Relaxed structures from a DFT study of interstitial H near the interface of orthorhombic Hf0.5Zr0.5O2(100) on amorphous Al2O3

They can include metastable forms and reference structures, such as a clean host or a free molecule. Learned potentials proposed many of the starting structures, and made any amorphous part.

A periodic cell (Al54HHf25O181Zr25, net moment 1 μB), relaxed in r2SCAN:
286
Lattice="11.3069 0 0 0.0483 11.343 0 0 0 24.4208" pbc="T T T"
O 7.106 3.958 0.033
O 6.191 1.593 0.081
O 3.611 8.182 0.109
O 7.512 8.698 0.117
O 4.48 10.775 0.092
O 1.379 3.406 0.158
O 4.688 4.48 0.219
O 8.615 6.119 0.154
O 10.074 10.082 0.378
O 8.985 2.175 0.5
O 11.123 6.45 0.512
O 1.808 10.984 0.521
Zr 6.42 11.094 0.937
Zr 1.905 1.648 1.133
Zr 8.861 4.25 1.143
Zr 4.135 6.386 1.051
Zr 11.095 8.321 1.227
Hf 1.07 5.066 1.414
Hf 9.87 0.615 1.545
Hf 5.536 3.039 1.454
Hf 7.543 7.212 1.502
Hf 3.247 9.731 1.458
O 3.783 1.818 1.794
O 8.165 10.944 1.962
O 10.647 4.036 2.068
O 1.545 8.591 2.061
O 5.925 6.16 2.225
O 9.438 7.917 2.414
O 0.41 1.133 2.493
O 2.792 5.634 2.524
O 5.088 10.207 2.465
O 7.305 3.406 2.556
O 6.062 1.212 2.695
O 3.863 7.993 2.728
O 1.629 3.391 2.778
O 8.367 5.668 2.791
O 10.574 10.265 2.855
O 0.372 6.398 3.098
O 7.092 8.534 3.105
O 2.641 10.935 3.119
O 9.389 1.755 3.218
O 4.872 3.929 3.216
Zr 4.348 0.638 3.719
Zr 8.802 9.655 3.707
Zr 11.143 2.888 3.781
Zr 2.111 7.426 3.787
Zr 6.588 5.125 3.864
Hf 7.553 1.841 4.072
Hf 3.068 4.081 4.111
Hf 9.879 6.365 4.072
Hf 5.324 8.652 4.085
Hf 0.801 10.895 4.096
O 3.165 2.015 4.62
O 0.939 8.857 4.642
O 7.711 11.114 4.62
O 9.995 4.333 4.659
O 5.436 6.61 4.696
O 0.141 1.274 5.131
O 2.409 5.82 5.132
O 9.212 8.091 5.09
O 4.683 10.387 5.116
O 6.934 3.529 5.193
O 5.795 1.302 5.367
O 1.305 3.548 5.407
O 8.089 5.829 5.382
O 3.551 8.123 5.378
O 10.358 10.368 5.43
O 8.833 2.016 5.833
O 4.341 4.283 5.843
O 11.124 6.558 5.812
O 6.621 8.845 5.802
O 2.082 11.076 5.835
Zr 1.947 1.783 6.408
Zr 8.745 4.082 6.419
Zr 4.224 6.361 6.41
Zr 11.004 8.628 6.404
Zr 6.506 10.901 6.387
Hf 9.974 0.609 6.725
Hf 5.495 2.872 6.749
Hf 0.964 5.141 6.727
Hf 7.765 7.418 6.712
Hf 3.256 9.693 6.738
O 3.787 1.704 7.291
O 10.583 3.975 7.299
O 6.08 6.249 7.255
O 1.537 8.572 7.29
O 8.314 10.811 7.309
O 0.451 1.102 7.741
O 2.734 5.65 7.723
O 7.263 3.406 7.786
O 9.524 7.942 7.766
O 5.048 10.195 7.788
O 6.152 1.147 8.035
O 8.452 5.667 7.996
O 3.902 7.949 8.001
O 10.643 10.195 8.033
O 1.613 3.381 8.057
O 9.397 1.758 8.49
O 4.894 3.968 8.496
O 0.376 6.278 8.456
O 7.166 8.504 8.454
O 2.683 10.798 8.5
Zr 4.392 0.574 9.042
Zr 6.621 5.159 9.026
Zr 2.122 7.382 9.017
Zr 11.106 2.861 9.058
Zr 8.839 9.711 9.092
Hf 0.819 10.814 9.295
Hf 7.603 1.857 9.429
Hf 3.093 4.008 9.373
Hf 9.886 6.393 9.356
Hf 5.386 8.57 9.398
O 5.362 6.534 9.831
O 3.186 1.956 9.935
O 0.914 8.796 9.902
O 10.057 4.363 9.995
O 7.71 11.18 9.975
O 0.185 1.19 10.313
O 2.431 5.729 10.258
O 6.979 3.582 10.398
O 9.306 8.111 10.423
O 4.755 10.308 10.479
O 8.058 5.889 10.555
O 10.298 10.439 10.639
O 5.732 1.348 10.711
O 1.306 3.472 10.732
O 3.517 8.073 10.673
O 6.799 8.898 11.007
O 8.885 2.026 11.174
O 4.356 4.247 11.221
O 11.12 6.603 11.191
O 2.049 10.884 11.185
Zr 1.874 1.538 11.531
Zr 8.636 4.175 11.672
Zr 4.101 6.293 11.652
Zr 11.071 8.763 11.656
Zr 6.506 10.866 11.707
Hf 0.811 5.057 11.9
Hf 7.89 7.428 11.972
Hf 3.403 9.569 12.123
Hf 10.007 0.617 12.181
Hf 5.376 2.779 12.184
O 5.914 6.851 12.345
H 3.984 0.272 12.43
O 3.429 2.042 12.745
O 10.462 4.119 12.666
O 2.354 5.938 12.75
O 8.438 10.691 12.711
O 1.507 8.549 12.807
O 0.396 1.641 12.946
O 7.112 3.411 12.991
O 8.338 5.724 13.116
O 9.688 8.098 13.139
O 11.11 10.369 13.131
O 6.117 0.94 13.219
O 5.24 9.767 13.219
O 3.819 7.718 13.448
O 7.404 8.262 13.847
O 9.427 1.976 13.923
O 1.37 3.885 13.926
Al 5.638 7.824 13.897
O 2.871 10.438 13.932
Al 10.973 2.98 13.961
O 4.427 3.838 14.128
Al 2.112 7.177 14.062
Al 8.684 9.523 14.087
Al 2.907 2.939 14.194
Al 1.193 9.921 14.208
Al 7.92 2.737 14.385
O 0.315 6.381 14.476
Al 6.402 0.342 14.847
Al 7.692 5.758 14.761
O 5.944 6.103 14.798
Al 10.186 7.369 14.752
Al 4.221 9.941 15.034
Al 4.487 5.201 15.204
O 1.58 8.434 15.308
O 7.788 10.568 15.272
O 8.092 4.155 15.434
Al 0.965 4.975 15.414
O 2.763 5.833 15.368
O 10.042 9.067 15.414
O 6.986 1.827 15.512
O 2.375 2.097 15.54
O 5.274 8.522 15.509
O 10.807 3.876 15.599
O 0.776 10.989 15.646
O 8.932 6.613 15.751
O 5.068 11.326 15.813
Al 1.669 0.914 16.507
O 3.241 9.942 16.547
Al 11.02 9.976 16.603
Al 9.373 4.001 16.67
O 4.453 4.896 16.954
Al 6.125 8.152 17.013
Al 2.211 8.647 16.967
Al 8.215 10.313 16.969
Al 7.322 1.995 17.207
O 1.168 5.235 17.232
O 9.075 2.337 17.276
O 7.863 8.639 17.339
O 6.654 6.464 17.432
Al 2.927 5.668 17.477
O 9.819 10.917 17.455
Al 4.344 11.012 17.503
O 0.478 1.413 17.742
Al 8.561 6.892 17.684
O 7.302 0.302 17.765
O 3.095 7.388 17.78
O 0.721 9.184 17.828
O 2.794 0.651 17.859
O 6.441 3.221 17.939
Al 5.943 4.866 17.915
O 5.351 9.43 17.932
O 8.98 5.085 18.002
Al 10.122 1.221 18.191
O 10.335 7.158 18.262
Al 0.218 5.857 18.606
O 5.057 0.298 19.016
Al 1.643 1.098 19.174
O 3.105 5.352 19.301
Al 0.042 8.344 19.315
Al 6.891 0.105 19.479
O 1.214 7.005 19.499
Al 4.99 9.234 19.615
O 1.66 2.851 19.746
O 5.85 4.96 19.677
O 7.978 6.823 19.722
O 10.175 2.104 19.767
O 10.843 4.735 19.781
Al 3.056 7.248 19.766
O 3.212 9.214 19.837
O 4.985 7.493 19.87
Al 9.032 5.14 19.963
O 0.521 11.199 19.975
O 8.741 0.163 20.06
O 9.825 8.912 20.139
Al 3.038 3.888 20.243
O 4.435 2.842 20.314
O 8.111 3.7 20.317
Al 6.302 6.477 20.346
Al 4.437 1.089 20.45
O 6.788 1.634 20.37
Al 0.063 3.195 20.41
Al 6.26 3.385 20.448
O 6.411 10.013 20.362
O 2.755 0.557 20.514
Al 8.58 1.97 20.642
Al 2.048 10.253 20.748
Al 10.237 10.604 20.663
O 0.821 8.949 20.976
Al 8.902 7.707 21.147
O 9.309 5.997 21.57
O 3.034 7.176 21.805
O 2.502 4.297 21.936
O 4.999 0.306 21.97
O 7.738 8.717 22.047
O 0.196 2.752 22.118
O 6.414 6.267 22.081
Al 6.319 10.303 22.109
O 6.201 3.531 22.267
O 8.717 2.066 22.41
O 0.46 6.355 22.439
Al 0.27 8.114 22.411
O 2.777 10.105 22.418
O 10.294 10.577 22.414
Al 2.121 5.905 22.643
O 5.29 8.902 22.561
Al 3.586 8.559 22.803
Al 1.775 2.98 22.91
O 9.865 7.994 22.902
Al 3.637 0.145 23.109
Al 6.584 7.788 23.118
Al 10.053 6.001 23.293
O 2.723 1.605 23.385
Al 7.25 2.498 23.365
Al 10.169 2.464 23.425
Al 6.041 4.986 23.399
Al 8.845 9.591 23.409
O 7.433 10.881 23.385
O 10.03 4.224 23.771
O 0.815 8.938 23.832
Al 0.248 10.681 23.819
O 11.144 1.098 24.232
O 5.913 6.687 24.335
O 2.411 5.837 24.373

A periodic cell (Al54HHf25O181Zr25, charge +1), relaxed in r2SCAN:
286
Lattice="11.3069 0 0 0.0483 11.343 0 0 0 24.4208" pbc="T T T"
O 6.207 1.583 0.086
O 1.386 3.406 0.148
O 7.112 3.956 0.05
O 8.623 6.123 0.149
O 3.623 8.176 0.112
O 7.508 8.707 0.128
O 4.491 10.767 0.095
O 4.694 4.473 0.218
O 10.085 10.084 0.375
O 8.968 2.169 0.467
O 11.13 6.447 0.506
O 1.817 10.985 0.524
Zr 6.431 11.081 0.933
Zr 4.142 6.378 1.049
Zr 1.912 1.65 1.13
Zr 8.87 4.254 1.135
Zr 11.101 8.319 1.221
Hf 1.076 5.062 1.405
Hf 9.875 0.616 1.538
Hf 5.545 3.029 1.45
Hf 7.546 7.21 1.502
Hf 3.253 9.726 1.458
O 3.79 1.809 1.798
O 8.175 10.942 1.965
O 10.654 4.022 2.06
O 1.549 8.586 2.061
O 5.928 6.161 2.231
O 9.445 7.914 2.411
O 0.416 1.129 2.491
O 2.796 5.628 2.52
O 5.092 10.2 2.469
O 7.313 3.4 2.56
O 6.07 1.203 2.695
O 3.865 7.986 2.729
O 1.636 3.384 2.77
O 8.373 5.662 2.787
O 10.581 10.263 2.846
O 0.374 6.388 3.095
O 7.098 8.529 3.11
O 2.647 10.925 3.123
O 9.393 1.753 3.21
O 4.878 3.924 3.216
Zr 4.353 0.631 3.712
Zr 8.809 9.653 3.699
Zr 11.149 2.883 3.773
Zr 2.113 7.417 3.781
Zr 6.593 5.116 3.858
Hf 7.556 1.834 4.066
Hf 3.072 4.073 4.104
Hf 9.881 6.361 4.066
Hf 5.326 8.643 4.08
Hf 0.806 10.889 4.086
O 3.167 2.007 4.619
O 0.938 8.849 4.64
O 7.713 11.106 4.622
O 9.999 4.327 4.66
O 5.444 6.602 4.703
O 0.145 1.266 5.129
O 2.412 5.81 5.128
O 9.212 8.085 5.087
O 4.686 10.379 5.121
O 6.937 3.52 5.194
O 5.796 1.295 5.363
O 1.302 3.541 5.398
O 8.091 5.822 5.383
O 3.551 8.114 5.377
O 10.354 10.362 5.419
O 8.84 2.01 5.83
O 4.339 4.271 5.847
O 11.126 6.553 5.808
O 6.617 8.838 5.809
O 2.081 11.066 5.836
Zr 1.954 1.774 6.394
Zr 8.746 4.072 6.41
Zr 4.225 6.349 6.403
Zr 11.003 8.621 6.386
Zr 6.505 10.894 6.38
Hf 9.982 0.602 6.712
Hf 5.5 2.86 6.741
Hf 0.963 5.132 6.716
Hf 7.751 7.408 6.705
Hf 3.263 9.684 6.73
O 3.792 1.691 7.292
O 10.58 3.971 7.314
O 6.078 6.236 7.264
O 1.537 8.563 7.286
O 8.316 10.808 7.306
O 0.454 1.097 7.742
O 2.729 5.641 7.719
O 7.268 3.39 7.787
O 9.515 7.938 7.76
O 5.051 10.18 7.801
O 6.156 1.134 8.031
O 1.62 3.365 8.037
O 8.445 5.65 8.001
O 3.901 7.938 8.001
O 10.654 10.186 8.018
O 0.368 6.28 8.448
O 9.403 1.747 8.494
O 4.905 3.95 8.501
O 7.158 8.49 8.466
O 2.686 10.785 8.499
Zr 4.392 0.558 9.034
Zr 11.118 2.841 9.045
Zr 6.619 5.14 9.029
Zr 2.11 7.385 8.991
Zr 8.844 9.712 9.066
Hf 3.096 3.983 9.349
Hf 9.863 6.408 9.329
Hf 0.822 10.811 9.286
Hf 7.604 1.843 9.415
Hf 5.378 8.554 9.402
O 5.358 6.514 9.842
O 3.203 1.944 9.931
O 0.919 8.811 9.908
O 7.706 11.16 9.98
O 10.144 4.387 10.05
O 2.416 5.71 10.243
O 0.189 1.169 10.325
O 7.008 3.564 10.401
O 9.26 8.116 10.416
O 4.729 10.306 10.523
O 8.079 5.853 10.568
O 10.281 10.444 10.621
O 5.746 1.324 10.702
O 1.323 3.436 10.684
O 3.497 8.031 10.663
O 6.757 8.868 11.034
O 11.1 6.662 11.128
O 8.915 2.03 11.172
O 4.352 4.219 11.229
O 2.103 10.891 11.196
Zr 1.884 1.536 11.53
Zr 11.027 8.768 11.632
Zr 8.668 4.143 11.689
Hf 0.763 5.088 11.714
Zr 4.071 6.244 11.652
Zr 6.517 10.836 11.698
Hf 7.858 7.389 11.969
Hf 3.371 9.51 12.093
Hf 10.023 0.619 12.18
Hf 5.382 2.729 12.159
O 5.89 6.801 12.348
O 3.447 1.993 12.734
O 10.57 4.149 12.704
O 8.438 10.682 12.727
O 2.265 5.783 12.775
O 1.473 8.493 12.79
O 0.404 1.654 12.956
O 7.111 3.37 12.98
O 8.333 5.686 13.136
O 9.655 8.065 13.131
O 11.11 10.353 13.097
O 6.074 0.892 13.21
O 5.17 9.749 13.219
O 3.775 7.631 13.403
O 7.357 8.235 13.849
O 9.427 2.014 13.922
Al 5.587 7.794 13.891
O 2.842 10.431 13.881
Al 10.981 2.985 14.02
Al 2.077 7.1 14.063
Al 8.652 9.482 14.083
Al 2.981 2.832 14.21
O 4.447 3.772 14.21
Al 1.18 9.862 14.16
Al 7.907 2.744 14.4
O 1.43 3.62 14.362
O 0.307 6.368 14.546
Al 10.146 7.318 14.746
Al 6.413 0.314 14.827
Al 7.647 5.755 14.771
O 5.899 6.109 14.81
Al 4.18 9.949 14.983
Al 4.461 5.182 15.229
O 1.639 8.423 15.284
O 7.752 10.519 15.278
O 2.76 5.84 15.387
O 10.013 9.027 15.394
H 3.744 1.158 15.55
O 2.854 1.588 15.463
O 6.999 1.783 15.508
O 8.004 4.152 15.464
Al 0.933 4.963 15.5
O 5.179 8.523 15.506
O 10.71 3.945 15.636
O 0.73 10.935 15.586
O 4.982 0.01 15.795
O 8.887 6.599 15.763
O 3.125 10.103 16.528
Al 1.801 0.578 16.55
Al 10.979 9.94 16.569
Al 9.296 4.031 16.693
Al 2.215 8.663 16.946
O 4.432 4.874 16.979
Al 6.077 8.134 17.001
Al 8.196 10.302 16.978
Al 7.33 1.972 17.209
O 9.08 2.333 17.262
O 1.188 5.221 17.283
O 7.816 8.635 17.345
O 6.614 6.462 17.435
O 9.808 10.919 17.423
Al 2.936 5.699 17.499
Al 4.385 10.992 17.564
O 0.572 1.322 17.652
Al 8.528 6.9 17.712
O 7.279 0.281 17.772
O 3.116 7.427 17.765
O 0.715 9.194 17.796
O 2.899 0.706 17.936
O 6.434 3.205 17.905
Al 5.938 4.849 17.922
O 5.288 9.417 17.91
O 8.925 5.099 18.033
Al 10.193 1.232 18.115
O 10.329 7.161 18.259
Al 0.22 5.872 18.626
O 5.086 0.243 19.078
Al 1.677 1.128 19.19
O 3.127 5.387 19.319
Al 0.045 8.361 19.307
Al 6.936 0.094 19.511
O 1.226 7.032 19.484
Al 5.005 9.257 19.631
O 10.218 2.098 19.703
O 1.671 2.882 19.713
O 5.877 4.95 19.684
O 7.971 6.846 19.723
O 10.838 4.746 19.784
Al 3.067 7.274 19.788
O 3.222 9.241 19.838
O 4.99 7.51 19.868
Al 9.027 5.151 19.973
O 0.547 11.214 19.956
O 8.76 0.161 20.078
O 9.831 8.924 20.132
Al 3.061 3.906 20.241
O 4.453 2.848 20.32
O 8.138 3.693 20.316
Al 6.299 6.482 20.348
O 6.812 1.639 20.359
Al 0.074 3.204 20.396
O 6.461 9.98 20.359
Al 4.457 1.096 20.476
Al 6.287 3.384 20.479
O 2.764 0.588 20.553
Al 8.615 1.967 20.62
Al 10.266 10.613 20.664
Al 2.059 10.273 20.76
O 0.825 8.969 20.969
Al 8.906 7.721 21.146
O 9.306 6.011 21.569
O 3.034 7.19 21.8
O 2.514 4.303 21.93
O 5.025 0.289 21.974
O 0.218 2.748 22.099
O 6.409 6.26 22.082
O 7.747 8.715 22.064
Al 6.348 10.285 22.111
O 6.241 3.513 22.286
O 8.755 2.062 22.388
O 0.466 6.363 22.426
Al 0.281 8.125 22.406
O 2.789 10.109 22.424
O 10.325 10.583 22.413
Al 2.126 5.91 22.639
O 5.3 8.896 22.557
Al 3.595 8.564 22.81
Al 1.796 2.979 22.904
O 9.877 8.003 22.901
Al 3.658 0.146 23.113
Al 6.588 7.78 23.125
Al 10.061 6.007 23.289
O 2.745 1.607 23.39
Al 7.311 2.479 23.397
Al 10.193 2.466 23.41
Al 6.053 4.972 23.404
Al 8.858 9.592 23.415
O 7.456 10.884 23.384
O 10.039 4.224 23.762
O 0.83 8.937 23.832
Al 0.266 10.684 23.822
O 11.156 1.106 24.235
O 5.926 6.678 24.342
O 2.417 5.837 24.367

A periodic cell (Al54HHf25O181Zr25, charge +1), relaxed in r2SCAN:
286
Lattice="11.3069 0 0 0.0483 11.343 0 0 0 24.4208" pbc="T T T"
O 7.107 3.96 0.044
O 6.202 1.588 0.087
O 8.617 6.128 0.149
O 3.616 8.184 0.101
O 7.5 8.714 0.117
O 4.485 10.774 0.087
O 1.393 3.41 0.165
O 4.691 4.478 0.219
O 10.072 10.094 0.369
O 8.976 2.176 0.482
O 11.126 6.457 0.513
O 1.809 10.986 0.52
Zr 6.424 11.082 0.928
Zr 4.136 6.384 1.043
Zr 1.908 1.647 1.133
Zr 8.865 4.257 1.136
Zr 11.093 8.334 1.215
Hf 1.071 5.068 1.409
Hf 9.868 0.621 1.537
Hf 5.538 3.034 1.451
Hf 7.54 7.216 1.494
Hf 3.247 9.729 1.45
O 3.786 1.814 1.803
O 8.168 10.944 1.963
O 10.648 4.031 2.067
O 1.544 8.586 2.057
O 5.925 6.164 2.226
O 9.44 7.918 2.408
O 0.407 1.132 2.49
O 2.794 5.63 2.521
O 5.086 10.202 2.463
O 7.306 3.404 2.563
O 6.064 1.206 2.699
O 3.861 7.989 2.724
O 1.629 3.387 2.781
O 8.367 5.668 2.784
O 10.579 10.26 2.843
O 0.373 6.386 3.105
O 7.093 8.532 3.107
O 2.64 10.93 3.118
O 9.385 1.751 3.216
O 4.875 3.926 3.22
Zr 4.348 0.632 3.712
Zr 8.804 9.654 3.695
Zr 11.142 2.884 3.774
Zr 2.111 7.418 3.777
Zr 6.589 5.119 3.853
Hf 7.549 1.836 4.07
Hf 3.068 4.072 4.106
Hf 9.877 6.362 4.062
Hf 5.322 8.644 4.077
Hf 0.801 10.889 4.085
O 3.166 2.007 4.627
O 0.939 8.85 4.642
O 7.709 11.107 4.623
O 9.989 4.328 4.661
O 5.435 6.6 4.7
O 0.141 1.265 5.127
O 2.409 5.81 5.13
O 9.211 8.085 5.086
O 4.682 10.378 5.119
O 6.93 3.525 5.206
O 5.791 1.296 5.374
O 1.299 3.539 5.406
O 8.083 5.825 5.375
O 3.546 8.114 5.377
O 10.353 10.36 5.418
O 8.83 2.012 5.836
O 11.122 6.551 5.813
O 6.613 8.835 5.807
O 2.08 11.065 5.837
O 4.334 4.268 5.855
Zr 1.945 1.772 6.399
Zr 8.736 4.078 6.405
Zr 4.223 6.349 6.401
Zr 11.004 8.619 6.386
Zr 6.503 10.889 6.38
Hf 9.971 0.598 6.71
Hf 0.963 5.133 6.713
Hf 7.761 7.41 6.703
Hf 3.257 9.68 6.73
Hf 5.494 2.86 6.753
O 3.78 1.701 7.314
O 10.578 3.966 7.297
O 6.079 6.234 7.264
O 1.533 8.567 7.299
O 8.313 10.794 7.304
O 0.441 1.092 7.735
O 2.729 5.637 7.721
O 7.266 3.393 7.814
O 9.521 7.933 7.762
O 5.045 10.181 7.802
O 6.149 1.133 8.04
O 8.451 5.657 7.986
O 3.9 7.933 8.001
O 10.647 10.179 8.021
O 1.611 3.362 8.053
O 9.389 1.738 8.492
O 4.897 3.959 8.512
O 0.373 6.266 8.459
O 7.161 8.483 8.461
O 2.681 10.795 8.5
Zr 4.386 0.558 9.039
Zr 11.084 2.86 9.024
Zr 6.621 5.148 9.016
Zr 2.12 7.365 9.007
Zr 8.841 9.698 9.073
Hf 9.876 6.39 9.339
Hf 0.817 10.788 9.276
Hf 7.597 1.841 9.43
Hf 3.087 3.997 9.354
Hf 5.38 8.554 9.396
O 5.348 6.499 9.839
O 0.936 8.799 9.921
O 3.215 1.966 9.98
O 10.038 4.353 9.988
O 7.714 11.161 9.97
O 0.184 1.169 10.303
O 2.434 5.708 10.255
O 9.297 8.102 10.419
O 6.916 3.556 10.459
O 8.051 5.869 10.547
O 4.737 10.302 10.505
O 10.302 10.428 10.63
O 5.739 1.306 10.71
O 1.276 3.474 10.704
O 3.519 8.039 10.668
O 6.776 8.872 11.011
O 8.882 2.022 11.174
O 11.112 6.602 11.187
O 2.123 10.928 11.194
O 4.278 4.164 11.292
Zr 1.813 1.566 11.466
Zr 8.655 4.176 11.667
Zr 4.101 6.251 11.652
Zr 11.061 8.759 11.654
Zr 6.519 10.836 11.705
Hf 0.808 5.065 11.886
Hf 7.886 7.411 11.966
Hf 5.487 2.762 12.145
Hf 3.398 9.521 12.091
Hf 10.001 0.606 12.187
O 5.91 6.806 12.347
O 10.467 4.114 12.668
O 2.339 5.959 12.735
O 8.443 10.682 12.709
O 1.53 8.574 12.791
O 0.404 1.639 12.938
O 3.409 1.741 12.946
O 7.152 3.409 13.013
O 8.343 5.717 13.116
O 9.678 8.092 13.132
O 11.125 10.371 13.111
O 6.112 0.944 13.203
O 5.191 9.823 13.181
H 3.405 0.852 13.4
O 3.827 7.721 13.441
O 7.379 8.27 13.815
O 9.451 1.952 13.923
O 1.382 3.881 13.89
Al 5.64 7.767 13.907
O 2.895 10.547 13.88
Al 10.985 2.97 13.961
O 4.405 3.803 14.093
Al 2.116 7.181 14.059
Al 8.673 9.509 14.086
Al 2.883 2.952 14.243
Al 1.219 9.957 14.19
Al 7.965 2.73 14.402
O 0.321 6.389 14.478
Al 10.185 7.369 14.748
Al 6.411 0.351 14.839
Al 7.709 5.73 14.772
O 5.949 6.064 14.794
Al 4.235 9.947 15.006
Al 4.487 5.164 15.195
O 2.768 5.816 15.339
O 1.616 8.462 15.275
O 7.775 10.557 15.257
O 8.142 4.14 15.447
Al 0.971 4.981 15.413
O 10.045 9.067 15.392
O 7.003 1.829 15.503
O 5.282 8.521 15.489
O 2.325 2.125 15.58
O 10.834 3.857 15.598
O 0.775 11.002 15.628
O 8.924 6.626 15.739
O 5.009 0.006 15.782
Al 1.623 0.924 16.538
O 3.248 9.957 16.512
Al 11.016 9.982 16.582
Al 9.41 3.962 16.703
O 4.444 4.879 16.945
Al 6.114 8.149 17.012
Al 2.225 8.661 16.952
Al 8.205 10.304 16.958
Al 7.332 1.995 17.203
O 1.175 5.252 17.223
O 9.081 2.311 17.32
O 7.851 8.631 17.328
O 6.649 6.455 17.422
O 9.805 10.893 17.433
Al 2.933 5.674 17.484
Al 4.336 11.027 17.488
O 7.276 0.294 17.731
Al 8.563 6.894 17.678
O 0.434 1.382 17.777
O 3.116 7.398 17.753
O 0.731 9.197 17.802
O 2.778 0.651 17.859
O 6.442 3.225 17.913
Al 5.934 4.863 17.914
O 5.345 9.444 17.915
O 9.018 5.09 17.997
O 10.338 7.183 18.245
Al 10.077 1.157 18.295
Al 0.22 5.882 18.594
O 5.052 0.31 19.01
Al 1.63 1.113 19.183
O 3.118 5.37 19.299
Al 0.046 8.365 19.297
Al 6.89 0.129 19.448
O 1.228 7.033 19.471
Al 5.008 9.253 19.606
O 1.681 2.874 19.737
O 5.846 4.957 19.676
O 7.986 6.824 19.712
O 10.208 2.168 19.801
O 10.866 4.78 19.794
Al 3.068 7.267 19.761
O 3.225 9.228 19.831
O 8.827 0.223 19.922
O 5.003 7.51 19.856
Al 9.049 5.157 19.964
O 0.521 11.204 19.975
O 9.824 8.924 20.132
Al 3.062 3.902 20.241
O 4.452 2.844 20.319
O 8.111 3.73 20.313
Al 6.308 6.476 20.339
O 6.444 10.035 20.343
Al 4.425 1.093 20.446
O 6.828 1.639 20.358
Al 0.1 3.245 20.426
O 2.746 0.57 20.518
Al 6.271 3.389 20.463
Al 8.609 2.017 20.632
Al 2.054 10.259 20.745
Al 10.251 10.608 20.656
O 0.82 8.96 20.968
Al 8.905 7.716 21.142
O 9.31 6.011 21.573
O 3.037 7.189 21.793
O 2.526 4.311 21.934
O 5.002 0.307 21.956
O 7.739 8.719 22.043
O 0.228 2.781 22.129
O 6.41 6.266 22.076
Al 6.325 10.311 22.096
O 6.224 3.521 22.278
O 8.74 2.072 22.399
O 0.465 6.363 22.435
Al 0.274 8.121 22.403
O 2.78 10.113 22.415
O 10.278 10.594 22.405
O 5.293 8.909 22.543
Al 2.128 5.917 22.636
Al 3.591 8.568 22.795
Al 1.806 2.995 22.918
O 9.869 8.007 22.901
Al 3.646 0.15 23.105
Al 6.58 7.791 23.11
Al 10.057 6.012 23.291
O 2.741 1.612 23.393
Al 7.284 2.49 23.385
Al 10.19 2.476 23.414
Al 6.048 4.981 23.397
Al 8.844 9.598 23.401
O 7.437 10.891 23.371
O 10.035 4.233 23.772
O 0.815 8.951 23.823
Al 0.246 10.692 23.81
O 11.15 1.108 24.229
O 5.918 6.689 24.333
O 2.412 5.842 24.368
